Relaxed structures from a DFT study of Cl on Sb's site in GaAlSb2 (P-4m2)

They can include metastable forms and reference structures, such as a clean host or a free molecule. Learned potentials proposed many of the starting structures, and made any amorphous part.

A periodic cell (Al24ClGa24Sb47), relaxed in r2SCAN+rVV10:
96
Lattice="8.6766 0 -12.2576 4.3383 13.0149 -6.1288 8.6766 4.3383 12.2576" pbc="T T T"
Sb 15.128 13.064 -13.892
Sb 10.797 8.566 -13.757
Sb 10.824 12.916 -13.823
Ga 13.006 8.657 -12.302
Ga 12.994 12.994 -12.315
Sb 13.034 6.503 -10.759
Sb 13.008 10.832 -10.779
Sb 8.679 6.615 -10.673
Sb 8.62 10.91 -10.693
Sb 17.347 15.165 -10.735
Cl 9.354 2.908 -10.588
Al 11.032 2.313 -9.178
Al 10.894 6.525 -9.185
Al 15.168 10.808 -9.223
Al 10.842 10.853 -9.226
Al 15.147 15.124 -9.238
Al 6.455 10.961 -9.068
Sb 6.574 4.048 -7.905
Sb 15.191 8.649 -7.666
Sb 6.498 8.65 -7.707
Sb 10.852 8.698 -7.659
Sb 10.798 13.001 -7.659
Sb 15.141 12.974 -7.672
Sb 10.908 4.402 -7.581
Sb 6.179 13.058 -7.381
Ga 8.631 4.283 -6.228
Ga 8.654 8.665 -6.16
Ga 8.553 12.997 -6.213
Ga 13.064 4.352 -6.069
Ga 13.024 8.667 -6.133
Ga 12.974 12.99 -6.139
Ga 17.308 12.992 -6.141
Sb 8.653 2.142 -4.66
Sb 4.376 6.443 -4.716
Sb 8.656 6.466 -4.684
Sb 4.309 2.156 -4.61
Sb 13.037 6.528 -4.568
Sb 4.28 10.79 -4.599
Sb 8.663 10.848 -4.644
Sb 13.02 10.829 -4.593
Sb 17.342 10.817 -4.62
Sb 13.023 15.171 -4.625
Sb 17.344 15.172 -4.631
Al 6.497 2.133 -3.097
Al 6.505 6.494 -3.122
Al 10.813 6.462 -3.11
Al 6.484 10.842 -3.119
Al 10.825 10.817 -3.085
Al 10.882 15.151 -3.065
Al 15.188 15.16 -3.086
Al 2.148 2.013 -3.015
Al 15.208 6.463 -3.035
Al 15.194 10.811 -3.043
Al 19.497 15.036 -3.04
Sb 2.251 4.294 -1.613
Sb 6.501 4.327 -1.575
Sb 10.751 4.284 -1.588
Sb 10.815 8.637 -1.558
Sb 6.489 8.67 -1.575
Sb 15.13 4.296 -1.503
Sb 15.182 8.627 -1.473
Sb 10.839 12.986 -1.528
Sb 15.156 13.002 -1.525
Ga 17.454 9.052 -0.196
Ga 12.903 4.3 -0.094
Ga 8.629 13.033 -0.067
Ga 4.369 4.333 -0.018
Ga 8.635 4.32 -0.021
Ga 12.962 8.65 0.003
Ga 8.645 8.662 -0.032
Ga 13 13.01 0.018
Ga 17.3 13.087 0.023
Ga 16.591 4.583 0.732
Sb 4.424 2.143 1.467
Sb 12.973 6.448 1.464
Sb 8.67 6.496 1.499
Sb 12.996 10.827 1.518
Sb 8.641 10.854 1.469
Sb 13.021 15.179 1.55
Al 15.343 6.086 2.646
Al 10.832 6.473 3.049
Al 10.806 10.824 3.029
Al 6.515 6.474 3.057
Al 15.156 10.741 3.075
Al 10.841 15.145 3.072
Sb 6.512 4.31 4.604
Sb 10.83 4.313 4.592
Sb 10.839 8.651 4.569
Sb 10.808 12.975 4.596
Ga 13.089 8.575 5.993
Ga 8.671 4.314 6.131
Ga 13.001 4.35 6.105
Ga 8.683 8.638 6.123
Ga 13.005 12.994 6.074
Sb 8.685 6.483 7.661
Al 10.883 10.805 9.103

A periodic cell (Al12ClGa12Sb23), relaxed in r2SCAN+rVV10:
48
Lattice="-4.3383 -8.6766 -6.1288 4.3383 -8.6766 6.1288 -8.6766 4.3383 6.1288" pbc="T T T"
Cl -4.37 -6.931 -3.508
Al -2.148 -6.498 -2.851
Al -6.583 -6.523 -2.824
Sb -2.085 -12.967 -1.596
Sb -2.11 -8.726 -1.456
Sb -6.513 -4.259 -1.492
Sb -2.181 -4.225 -1.526
Sb -6.577 -8.742 -1.419
Ga -4.244 -12.984 -0.095
Ga -4.325 -8.685 0.007
Ga -8.719 -4.322 -0.003
Ga -4.333 -4.302 0.014
Sb 0.055 -11.14 1.39
Sb -0.013 -6.525 1.431
Sb -4.272 -10.86 1.489
Sb -8.701 -6.49 1.489
Sb -4.322 -6.489 1.488
Sb -8.84 -2.126 1.478
Sb -4.41 -2.147 1.54
Sb -0.029 -2.035 1.483
Al -6.456 -10.761 2.977
Al -2.059 -10.845 2.985
Al -10.866 -6.464 3.025
Al -6.502 -6.464 3.001
Al -2.146 -6.494 3.026
Al 2.111 -6.433 3.008
Al -6.635 -2.137 3.041
Al -2.205 -2.136 3.044
Sb -6.463 -12.961 4.485
Sb -2.132 -8.683 4.549
Sb 2.095 -8.651 4.486
Sb -6.54 -8.621 4.511
Sb -6.518 -4.317 4.562
Sb -2.115 -4.321 4.556
Sb -6.526 0.05 4.556
Ga -4.365 -8.67 5.995
Ga -8.625 -9.342 6.149
Ga 0.006 -8.688 6.118
Ga -4.311 -4.321 6.051
Ga -8.678 0.061 6.104
Ga -8.621 -4.486 6.177
Ga -4.425 -0.037 6.178
Sb -4.276 -6.512 7.55
Sb 0.144 -6.482 7.593
Sb -4.356 -2.213 7.653
Al -6.485 -6.503 9.058
Al -2.092 -6.489 9.092
Ga -4.355 -4.379 11.972

A periodic cell (Al12ClGa12Sb23, charge -2), relaxed in r2SCAN+rVV10 with forces of up to 0.12 eV/Å left:
48
Lattice="-4.3383 -8.6766 -6.1288 4.3383 -8.6766 6.1288 -8.6766 4.3383 6.1288" pbc="T T T"
Ga -4.747 -8.355 -5.53
Al -5.673 -6.857 -3.179
Al -2.235 -10.893 -3.133
Al -2.965 -6.481 -3.007
Sb -2.186 -13.049 -1.558
Sb -2.229 -8.705 -1.601
Sb -6.506 -4.562 -1.613
Sb -2.211 -4.328 -1.592
Sb -6.489 -8.827 -1.522
Ga -8.714 -4.253 -0.052
Ga -4.371 -4.261 -0.075
Ga -4.339 -8.809 0.021
Ga -0.036 -4.389 -0.038
Ga -4.286 -13.14 0.115
Sb -4.259 -6.5 1.38
Sb 0.018 -10.753 1.514
Sb -8.7 -6.479 1.463
Sb -0.01 -6.537 1.509
Sb -0.08 -2.238 1.469
Sb -4.341 -10.939 1.603
Sb -4.381 -2.192 1.564
Sb -8.929 -2.215 1.69
Al -6.436 -6.384 2.876
Al -6.611 -2.147 3.032
Al -2.144 -10.984 3.122
Al -6.534 -10.909 3.148
Al -2.191 -6.632 3.072
Al 2.167 -6.592 3.067
Al -2.173 -2.341 3.106
Sb -6.331 -8.534 4.389
Sb -6.492 -4.321 4.574
Sb -6.51 0.016 4.588
Sb -2.194 -8.79 4.653
Sb 2.159 -8.705 4.654
Sb -2.124 -4.488 4.657
Sb -6.746 -12.965 4.831
Ga -8.561 -8.198 5.739
Ga -4.324 -4.377 6.138
Ga -8.712 -4.307 6.051
Ga -4.331 -0.012 6.115
Ga -4.362 -8.758 6.217
Ga -0.017 -8.659 6.183
Cl -7.716 -10.03 7.004
Sb -4.233 -6.523 7.677
Sb -4.329 -2.191 7.653
Sb 0.312 -6.577 7.826
Al -6.44 -6.474 9.177
Al -2.037 -6.388 9.294

A periodic cell (Al12ClGa12Sb23, charge -1, atomic moments summing to 0.5 μB), relaxed in r2SCAN+rVV10 with forces of up to 0.18 eV/Å left:
48
Lattice="-4.3383 -8.6766 -6.1288 4.3383 -8.6766 6.1288 -8.6766 4.3383 6.1288" pbc="T T T"
Cl -5.09 -7.418 -4.335
Al -6.732 -6.667 -2.975
Al -2.121 -10.834 -2.926
Sb -2.214 -8.421 -1.765
Sb -6.447 -4.383 -1.611
Sb -2.154 -4.283 -1.645
Sb -6.585 -8.767 -1.401
Sb -1.884 -12.999 -1.322
Ga -4.225 -12.972 -0.069
Ga -4.264 -8.647 -0.072
Ga -0.081 -8.649 -0.114
Ga -4.273 -4.344 -0.062
Ga -8.607 -4.348 -0.008
Sb 0.02 -10.865 1.394
Sb -4.296 -10.815 1.48
Sb -8.679 -6.5 1.549
Sb -4.308 -6.493 1.485
Sb 0.035 -6.518 1.488
Sb -8.667 -2.152 1.482
Sb -4.324 -2.183 1.488
Sb 0.049 -2.295 1.586
Al -11.144 -1.835 2.569
Al -2.096 -10.859 2.989
Al -6.469 -10.751 3.042
Al 2.114 -10.746 3.008
Al -6.469 -6.48 3.045
Al -2.134 -6.498 3.025
Al -6.501 -2.143 3.033
Al 2.164 -6.359 3.119
Al -2.18 -2.18 3.067
Sb -2.11 -8.687 4.536
Sb -6.472 -12.94 4.606
Sb -6.484 -8.62 4.603
Sb 2.112 -8.604 4.575
Sb -6.501 -4.303 4.575
Sb -2.127 -4.349 4.597
Sb -6.497 0.028 4.585
Ga -8.721 3.949 5.926
Ga -4.275 -8.694 6.042
Ga -0.015 -8.672 6.148
Ga -4.323 -4.344 6.116
Ga -8.703 -0.04 6.065
Ga -4.404 -0.039 6.228
Ga -8.225 -9.112 6.681
Sb -4.36 -6.523 7.617
Sb -0.08 -6.466 7.615
Sb -4.354 -2.216 7.703
Al -2.219 -6.46 9.191

A periodic cell (Al12ClGa12Sb23, charge -1, atomic moments summing to 0.5 μB), relaxed in r2SCAN+rVV10 with forces of up to 0.17 eV/Å left:
48
Lattice="-4.3383 -8.6766 -6.1288 4.3383 -8.6766 6.1288 -8.6766 4.3383 6.1288" pbc="T T T"
Cl -5.213 -7.344 -4.443
Al -6.759 -6.656 -2.952
Al -2.118 -10.855 -2.897
Sb -2.214 -8.439 -1.745
Sb -6.458 -4.377 -1.581
Sb -2.156 -4.293 -1.621
Sb -6.576 -8.761 -1.39
Sb -1.885 -13.024 -1.295
Ga -0.089 -8.662 -0.083
Ga -4.263 -8.637 -0.05
Ga -4.223 -12.98 -0.036
Ga -0.03 -4.38 -0.035
Ga -8.614 -4.339 0.03
Ga -4.277 -4.333 -0.04
Sb 0.005 -10.884 1.418
Sb -4.299 -10.811 1.496
Sb -4.308 -6.483 1.506
Sb 0.031 -6.522 1.511
Sb -4.329 -2.17 1.51
Sb -8.667 -2.141 1.512
Sb -8.677 -6.498 1.577
Sb 0.05 -2.29 1.614
Al -11.144 -1.849 2.596
Al -2.107 -10.856 3.016
Al 2.097 -10.763 3.027
Al -2.136 -6.497 3.05
Al -6.465 -10.75 3.062
Al -6.465 -6.474 3.068
Al 2.166 -6.376 3.135
Al -2.183 -2.178 3.086
Al -6.502 -2.138 3.063
Sb -6.481 -12.927 4.644
Sb -2.108 -8.684 4.563
Sb -6.468 -8.616 4.619
Sb 2.107 -8.622 4.588
Sb -6.507 -4.301 4.603
Sb -2.122 -4.348 4.619
Sb -6.5 0.032 4.615
Ga -8.728 3.97 5.967
Ga -4.267 -8.682 6.073
Ga -4.322 -4.34 6.13
Ga -0.014 -8.655 6.173
Ga -4.395 -0.031 6.248
Ga -8.205 -9.121 6.69
Sb -4.376 -6.511 7.641
Sb -0.124 -6.458 7.657
Sb -4.349 -2.213 7.719
Al -2.254 -6.45 9.233

A periodic cell (Al12ClGa12Sb23, charge -1, atomic moments summing to 0.4 μB), relaxed in r2SCAN+rVV10:
48
Lattice="-4.3383 -8.6766 -6.1288 4.3383 -8.6766 6.1288 -8.6766 4.3383 6.1288" pbc="T T T"
Al -2.63 -6.891 -3.597
Al -2.216 -11.042 -3.071
Al -6.605 -6.383 -2.957
Sb -2.22 -4.582 -1.776
Sb -2.223 -8.771 -1.647
Sb -6.46 -8.673 -1.595
Sb -2.188 -13.178 -1.515
Sb -6.522 -4.267 -1.415
Ga -4.234 -4.345 -0.069
Ga -4.307 -8.687 -0.027
Ga -0.053 -8.626 -0.048
Ga -8.687 -4.334 0.024
Ga -12.475 -4.102 0.541
Sb 0.016 -2.249 1.42
Sb -4.305 -10.855 1.499
Sb -8.689 -6.544 1.52
Sb -4.305 -6.504 1.476
Sb 0.023 -6.486 1.504
Sb -8.802 -2.186 1.538
Sb -4.336 -2.182 1.477
Sb 0.075 -10.714 1.63
Cl -0.46 -14.36 1.983
Al -6.48 -10.922 3.035
Al -6.479 -6.573 3.03
Al -2.15 -6.517 3.043
Al -6.545 -2.236 3.013
Al -2.132 -2.181 2.994
Al -2.154 -10.837 3.084
Al 2.264 -10.834 3.198
Sb -6.464 -13.074 4.576
Sb -6.402 -8.751 4.563
Sb -2.098 -8.665 4.614
Sb -6.524 -4.391 4.573
Sb -2.169 -4.335 4.568
Sb -6.508 -0.069 4.553
Sb 2.507 -8.673 4.828
Ga -8.646 -7.707 5.482
Ga -8.761 -0.073 5.985
Ga -4.276 -8.695 6.147
Ga 0.154 -8.688 6.068
Ga -4.337 -4.351 6.102
Ga -0.012 -4.353 6.123
Ga -4.324 -0.004 6.077
Sb -4.327 -6.512 7.644
Sb 0.02 -6.532 7.632
Sb -4.316 -2.18 7.615
Al -2.15 -6.562 9.175
Al -6.468 -2.331 9.205

A periodic cell (Al24ClGa24Sb47, charge +1, atomic moments summing to 0.5 μB), relaxed in r2SCAN+rVV10:
96
Lattice="8.6766 0 -12.2576 4.3383 13.0149 -6.1288 8.6766 4.3383 12.2576" pbc="T T T"
Sb 10.855 8.663 -13.773
Sb 10.887 12.988 -13.788
Sb 15.131 12.983 -13.783
Ga 13.015 8.682 -12.241
Ga 13.008 13.008 -12.209
Sb 13.044 6.516 -10.721
Sb 8.687 6.569 -10.682
Sb 13.009 10.842 -10.701
Sb 8.688 10.859 -10.744
Sb 17.346 15.167 -10.741
Cl 8.68 2.532 -10.14
Al 10.89 6.516 -9.174
Al 10.835 10.844 -9.175
Al 15.188 10.842 -9.181
Al 15.196 15.177 -9.174
Al 6.547 2.208 -9.067
Al 10.8 2.206 -9.062
Sb 15.189 8.671 -7.65
Sb 6.504 12.983 -7.672
Sb 6.505 4.382 -7.586
Sb 10.845 4.388 -7.586
Sb 6.507 8.676 -7.64
Sb 10.836 8.68 -7.633
Sb 10.835 13.011 -7.627
Sb 15.181 13.01 -7.635
Ga 13.038 4.338 -6.098
Ga 8.675 4.359 -6.065
Ga 8.669 8.672 -6.111
Ga 13.02 8.668 -6.13
Ga 8.648 12.995 -6.137
Ga 13.012 13.008 -6.116
Ga 17.358 13.011 -6.13
Sb 4.352 2.155 -4.606
Sb 8.678 2.176 -4.574
Sb 4.336 6.497 -4.585
Sb 8.666 6.53 -4.558
Sb 13.01 6.518 -4.59
Sb 4.325 10.833 -4.624
Sb 8.67 10.846 -4.593
Sb 13.009 10.833 -4.601
Sb 17.36 10.838 -4.614
Sb 12.962 15.178 -4.591
Sb 17.337 15.176 -4.598
Al 15.198 6.448 -3.09
Al 6.481 10.816 -3.083
Al 10.844 10.829 -3.058
Al 15.191 10.839 -3.083
Al 19.514 10.842 -3.066
Al 15.155 15.166 -3.071
Al 19.522 15.152 -3.085
Al 6.505 2.157 -3.042
Al 6.492 6.503 -3.029
Al 10.85 6.497 -3.04
Sb 2.221 4.284 -1.546
Sb 6.507 4.328 -1.498
Sb 10.849 4.332 -1.499
Sb 15.185 4.298 -1.546
Sb 15.134 8.633 -1.547
Sb 6.503 8.68 -1.5
Sb 10.848 8.668 -1.504
Sb 10.827 13.005 -1.53
Sb 15.176 12.997 -1.528
Ga 17.354 9.039 -0.243
Ga 4.351 4.34 0.036
Ga 8.68 4.331 0.021
Ga 13.04 4.313 -0.011
Ga 17.352 4.349 -0.005
Ga 8.678 8.668 0.015
Ga 13.002 8.683 0.034
Ga 8.655 13.01 -0.022
Ga 13.002 13.014 -0.017
Ga 17.355 13.047 -0.024
Sb 4.209 2.157 1.526
Sb 8.729 6.506 1.539
Sb 13.144 6.495 1.518
Sb 8.665 10.852 1.517
Sb 13.008 10.862 1.527
Sb 13.02 15.179 1.508
Al 10.848 15.151 3.038
Al 15.188 15.162 3.044
Al 6.427 2.155 3.06
Al 6.549 6.498 3.073
Al 10.931 6.493 3.056
Al 10.835 10.841 3.062
Al 15.158 10.85 3.08
Sb 6.5 4.325 4.601
Sb 10.858 4.327 4.591
Sb 10.856 8.665 4.593
Sb 10.847 13.005 4.606
Ga 8.684 4.324 6.106
Ga 13.024 4.341 6.106
Ga 8.686 8.669 6.113
Ga 13.008 12.995 6.133
Ga 12.988 8.671 6.16
Sb 8.68 6.501 7.626
Al 10.842 6.442 9.158

A periodic cell (Al12ClGa12Sb23, charge +2), relaxed in HSE06:
48
Lattice="-4.3383 -8.6766 -6.1288 4.3383 -8.6766 6.1288 -8.6766 4.3383 6.1288" pbc="T T T"
Cl -4.342 -6.489 -4.14
Al -6.45 -6.5 -2.966
Al -2.22 -6.505 -2.975
Sb -2.224 -13.018 -1.57
Sb -6.476 -8.693 -1.513
Sb -2.206 -8.704 -1.518
Sb -6.479 -4.312 -1.498
Sb -2.2 -4.305 -1.521
Ga -4.35 -12.996 0.027
Ga -4.34 -8.684 0.048
Ga -8.665 -4.358 0.019
Ga -4.334 -4.325 0.048
Sb -8.674 -6.526 1.509
Sb -4.319 -6.506 1.535
Sb -0.005 -6.511 1.526
Sb -8.784 -2.175 1.516
Sb -4.322 -10.849 1.551
Sb 0.011 -10.786 1.568
Sb -4.391 -2.17 1.559
Sb -0.037 -2.233 1.563
Al -6.53 -10.848 3.022
Al -10.835 -6.491 3.031
Al -6.503 -6.491 3.039
Al -2.171 -10.836 3.096
Al -2.162 -6.507 3.081
Al -6.593 -2.177 3.067
Al -2.223 -2.173 3.086
Sb -6.443 -13.016 4.548
Sb -6.44 -8.688 4.56
Sb -2.158 -8.671 4.617
Sb 2.105 -8.668 4.558
Sb -6.513 -4.345 4.585
Sb -2.157 -4.341 4.603
Sb -6.513 -0.001 4.574
Ga -8.667 -8.266 5.839
Ga -8.675 3.909 5.822
Ga -8.677 -4.303 6.095
Ga -4.337 -4.342 6.101
Ga -8.675 -0.038 6.097
Ga -4.349 0.007 6.095
Ga -4.316 -8.669 6.154
Ga -0.013 -8.701 6.166
Sb -4.275 -6.494 7.637
Sb 0.129 -6.507 7.639
Sb -4.33 -2.168 7.604
Al -6.477 -2.165 9.139
Al -6.443 -6.517 9.159
Al -2.084 -6.532 9.157

A periodic cell (Al12ClGa12Sb23, charge +1, net moment 1 μB), relaxed in HSE06:
48
Lattice="-4.3383 -8.6766 -6.1288 4.3383 -8.6766 6.1288 -8.6766 4.3383 6.1288" pbc="T T T"
Cl -4.344 -6.293 -3.967
Al -6.479 -6.481 -2.922
Al -2.21 -6.491 -2.919
Sb -2.237 -13.051 -1.61
Sb -6.484 -8.705 -1.512
Sb -2.197 -8.732 -1.523
Sb -6.51 -4.299 -1.463
Sb -2.173 -4.292 -1.488
Ga -4.34 -13.015 0.013
Ga -4.338 -8.688 0.038
Ga -8.724 -4.343 0
Ga -4.335 -4.316 0.048
Sb -4.315 -10.86 1.535
Sb 0.014 -10.86 1.549
Sb -8.683 -6.521 1.497
Sb -4.33 -6.507 1.531
Sb -0.015 -6.541 1.499
Sb -8.81 -2.174 1.524
Sb -0.023 -2.16 1.48
Sb -4.376 -2.163 1.561
Al -6.511 -10.899 3.023
Al -10.866 -6.51 3.001
Al -6.518 -6.504 3.035
Al -2.164 -10.85 3.086
Al -2.162 -6.515 3.071
Al -6.594 -2.177 3.055
Al -2.171 -2.176 3.052
Sb -6.491 -13.061 4.539
Sb -6.442 -8.715 4.538
Sb 2.155 -8.726 4.534
Sb -2.145 -8.681 4.606
Sb -6.508 -4.352 4.576
Sb -2.154 -4.341 4.589
Sb -6.521 -0.006 4.568
Ga -8.685 -8.348 5.823
Ga -4.317 -8.682 6.133
Ga 0.038 -8.714 6.115
Ga -8.672 -4.356 6.096
Ga -4.331 -4.345 6.099
Ga -8.662 -0.014 6.129
Ga -4.359 -0.006 6.097
Sb -4.267 -6.513 7.621
Sb 0.146 -6.532 7.621
Sb -4.335 -2.175 7.612
Al -6.439 -6.54 9.144
Al -2.067 -6.538 9.14
Al -6.507 -2.228 9.134
Ga -4.336 -4.363 12.162

A periodic cell (Al12ClGa12Sb23), relaxed in HSE06:
48
Lattice="-4.3383 -8.6766 -6.1288 4.3383 -8.6766 6.1288 -8.6766 4.3383 6.1288" pbc="T T T"
Cl -4.349 -6.406 -3.452
Al -2.264 -10.795 -3.139
Al -6.597 -6.49 -2.755
Al -2.103 -6.469 -2.734
Sb -2.188 -13.026 -1.671
Sb -2.144 -8.756 -1.456
Sb -6.533 -8.741 -1.426
Sb -6.565 -4.244 -1.399
Sb -2.152 -4.202 -1.418
Ga -4.273 -13.02 -0.054
Ga -4.322 -8.672 0.045
Ga -8.786 -4.309 0.043
Ga 0.026 -8.843 0.051
Ga -4.354 -4.282 0.076
Ga 0.017 -4.108 0.074
Sb 0.051 -11.217 1.405
Sb -0.044 -6.494 1.407
Sb -0.023 -1.736 1.396
Sb -4.236 -10.875 1.486
Sb -8.725 -6.5 1.526
Sb -4.338 -6.491 1.546
Sb -8.833 -2.13 1.555
Sb -4.382 -2.127 1.602
Al -6.413 -10.865 2.965
Al -2.055 -10.885 3.024
Al -6.54 -6.491 3.041
Al 2.065 -6.537 2.975
Al -2.111 -2.126 3.024
Al -2.137 -6.512 3.053
Al -6.616 -2.155 3.095
Sb -6.52 -12.989 4.532
Sb -6.488 -8.709 4.497
Sb 2.138 -8.693 4.5
Sb -2.123 -8.703 4.575
Sb -6.517 -4.35 4.601
Sb -2.12 -4.32 4.555
Sb -6.54 0.034 4.605
Ga -8.715 -12.199 5.868
Ga -8.687 -9.306 5.885
Ga -4.341 -8.688 6.064
Ga 0.039 -8.691 6.122
Ga -4.303 -4.322 6.08
Ga -4.399 -0.025 6.175
Sb -4.273 -6.519 7.589
Sb 0.134 -6.498 7.646
Sb -4.349 -2.2 7.669
Al -6.484 -6.546 9.094
Al -2.103 -6.506 9.153

A periodic cell (Al12ClGa12Sb23, charge -1, net moment 1 μB), relaxed in HSE06:
48
Lattice="-4.3383 -8.6766 -6.1288 4.3383 -8.6766 6.1288 -8.6766 4.3383 6.1288" pbc="T T T"
Cl -4.353 -6.426 -3.359
Al -2.266 -10.823 -3.136
Al -6.621 -6.484 -2.768
Al -2.089 -6.469 -2.744
Sb -2.126 -13.006 -1.647
Sb -2.137 -8.758 -1.464
Sb -2.134 -4.19 -1.451
Sb -6.543 -8.742 -1.442
Sb -6.567 -4.228 -1.424
Ga -4.246 -13.006 -0.085
Ga -4.325 -8.675 0.031
Ga -8.803 -4.312 0
Ga -4.34 -4.279 0.034
Ga 0.023 -8.814 0.069
Ga 0.02 -4.155 0.077
Sb 0.035 -11.143 1.4
Sb -0.019 -6.496 1.439
Sb -0.032 -1.835 1.412
Sb -4.258 -10.872 1.489
Sb -8.723 -6.492 1.513
Sb -4.333 -6.476 1.515
Sb -8.839 -2.127 1.522
Sb -4.386 -2.125 1.571
Al -6.429 -10.857 2.989
Al -2.062 -10.848 3.01
Al -6.526 -6.492 3.022
Al -2.144 -6.504 3.045
Al 2.086 -6.523 3.016
Al -2.13 -2.148 3.022
Al -6.618 -2.155 3.07
Sb -6.554 -13.011 4.516
Sb -6.522 -8.683 4.49
Sb 2.194 -8.699 4.506
Sb -2.138 -8.687 4.577
Sb -6.526 -4.344 4.588
Sb -2.132 -4.324 4.566
Sb -6.541 0.035 4.584
Ga -8.666 -9.348 6.043
Ga -4.373 -8.664 6.037
Ga -8.701 -12.292 6.064
Ga 0.068 -8.694 6.072
Ga -4.317 -4.323 6.085
Ga -4.405 -0.026 6.168
Sb -4.284 -6.516 7.595
Sb 0.147 -6.504 7.602
Sb -4.354 -2.196 7.67
Al -6.513 -6.503 9.085
Al -2.079 -6.495 9.127

A periodic cell (Al12ClGa12Sb23, charge -2), relaxed in HSE06 with forces of up to 0.15 eV/Å left:
48
Lattice="-4.3383 -8.6766 -6.1288 4.3383 -8.6766 6.1288 -8.6766 4.3383 6.1288" pbc="T T T"
Cl -5.229 -6.862 -3.915
Al -2.187 -10.975 -2.9
Al -7.011 -6.518 -2.68
Sb -2.291 -8.538 -1.807
Sb -2.277 -4.494 -1.822
Sb -6.493 -4.266 -1.451
Sb -1.848 -13.109 -1.29
Sb -6.66 -8.761 -1.339
Ga -0.151 -8.652 -0.119
Ga -4.294 -8.65 -0.067
Ga -0.168 -4.369 -0.103
Ga -4.23 -4.319 -0.051
Ga -4.202 -13.02 -0.034
Ga -8.67 -4.3 0.003
Ga -12.307 -4.149 0.441
Sb -4.281 -10.828 1.474
Sb 0.055 -10.792 1.512
Sb -4.301 -6.478 1.488
Sb 0.058 -6.514 1.502
Sb -4.352 -2.171 1.527
Sb -8.775 -2.122 1.487
Sb -8.745 -6.496 1.558
Sb 0.042 -2.225 1.551
Al -11.432 -2.164 2.057
Al -6.452 -10.835 3.004
Al -2.118 -10.831 3.034
Al -6.493 -6.476 2.994
Al -2.116 -6.488 3.03
Al -6.575 -2.172 3.036
Al -2.163 -2.133 3.067
Al 2.162 -10.745 3.18
Al 2.172 -6.573 3.242
Sb -6.376 -13.052 4.44
Sb -6.401 -8.647 4.494
Sb -2.01 -8.654 4.567
Sb -6.54 -4.335 4.579
Sb -2.112 -4.326 4.595
Sb -6.583 -0.016 4.596
Sb 2.535 -8.676 4.849
Ga -4.226 -8.689 6.024
Ga 0.199 -8.695 6.103
Ga -4.327 -4.352 6.114
Ga -4.491 -0.067 6.269
Ga -8.084 -8.906 6.59
Sb -4.423 -6.546 7.614
Sb -0.107 -6.527 7.619
Sb -4.396 -2.244 7.739
Al -2.253 -6.564 9.121

A periodic cell (Al12ClGa12Sb23, charge -4), relaxed in HSE06:
48
Lattice="-4.3383 -8.6766 -6.1288 4.3383 -8.6766 6.1288 -8.6766 4.3383 6.1288" pbc="T T T"
Cl -5.137 -7.042 -3.559
Al -2.285 -10.895 -2.986
Al -7.043 -6.557 -2.664
Sb -2.205 -8.505 -1.777
Sb -2.175 -4.458 -1.768
Sb -6.512 -4.269 -1.473
Sb -1.946 -13.049 -1.444
Sb -6.714 -8.808 -1.303
Ga -4.224 -13.002 -0.104
Ga -4.29 -8.642 -0.114
Ga -4.223 -4.332 -0.094
Ga -0.159 -8.698 -0.026
Ga -8.657 -4.3 0.039
Ga -0.153 -4.205 -0.012
Sb 0.027 -10.976 1.386
Sb -4.272 -10.824 1.436
Sb 0.039 -1.929 1.424
Sb -4.318 -6.484 1.481
Sb 0.038 -6.462 1.453
Sb -4.27 -2.184 1.506
Sb -8.604 -2.126 1.539
Sb -8.728 -6.5 1.599
Al -11.202 -2.107 2.341
Al -6.396 -10.851 3.022
Al -2.079 -10.843 2.976
Al -2.115 -6.498 3.011
Al -2.075 -2.124 3.027
Al 2.071 -10.778 3.094
Al -6.478 -6.541 3.06
Al -6.444 -2.19 3.06
Al 2.079 -6.551 3.192
Sb -6.361 -13.064 4.471
Sb -2.049 -8.679 4.542
Sb -6.461 -8.705 4.578
Sb -6.543 -4.358 4.612
Sb -2.146 -4.325 4.57
Sb -6.566 -0.023 4.626
Sb 2.444 -8.686 4.709
Ga -4.24 -8.704 6.042
Ga 0.173 -8.715 6.051
Ga -4.334 -4.361 6.136
Ga -4.51 -0.09 6.338
Ga -8.16 -12.198 6.362
Ga -8.333 -9.44 6.549
Sb -4.394 -6.558 7.645
Sb -0.074 -6.53 7.562
Sb -4.394 -2.272 7.798
Al -2.187 -6.564 9.135

A periodic cell (Al12ClGa12Sb23, charge -3, net moment 1 μB), relaxed in HSE06 with forces of up to 0.16 eV/Å left:
48
Lattice="-4.3383 -8.6766 -6.1288 4.3383 -8.6766 6.1288 -8.6766 4.3383 6.1288" pbc="T T T"
Cl -5.408 -6.829 -4.089
Al -2.17 -10.94 -2.872
Al -7.049 -6.521 -2.699
Sb -2.23 -8.486 -1.815
Sb -2.215 -4.541 -1.823
Sb -6.488 -4.283 -1.445
Sb -1.874 -13.107 -1.302
Sb -6.634 -8.751 -1.346
Ga -0.147 -8.672 -0.077
Ga -4.248 -8.643 -0.089
Ga -4.188 -4.319 -0.082
Ga -0.177 -4.326 -0.053
Ga -4.216 -13.025 -0.025
Ga -8.653 -4.292 0.036
Ga -12.37 -4.088 0.398
Sb -4.27 -10.82 1.468
Sb 0.068 -10.836 1.517
Sb -4.276 -6.472 1.476
Sb 0.077 -6.505 1.507
Sb -4.318 -2.182 1.52
Sb -8.774 -2.127 1.539
Sb -8.722 -6.502 1.578
Sb 0.085 -2.178 1.567
Al -11.498 -2.171 2.046
Al -6.431 -10.829 3.013
Al -2.104 -10.847 3.035
Al -6.458 -6.482 3.002
Al -2.097 -6.497 3.032
Al -6.55 -2.172 3.03
Al -2.128 -2.126 3.058
Al 2.146 -10.782 3.201
Al 2.172 -6.567 3.234
Sb -6.351 -13.053 4.45
Sb -6.4 -8.642 4.51
Sb -2.019 -8.667 4.575
Sb -6.536 -4.336 4.584
Sb -2.113 -4.325 4.59
Sb -6.584 -0.023 4.614
Sb 2.52 -8.677 4.827
Ga -4.23 -8.71 6.052
Ga 0.195 -8.695 6.109
Ga -4.328 -4.354 6.115
Ga -4.469 -0.06 6.264
Ga -8.18 -8.979 6.554
Sb -4.445 -6.546 7.622
Sb -0.173 -6.534 7.625
Sb -4.378 -2.24 7.741
Al -2.292 -6.565 9.148
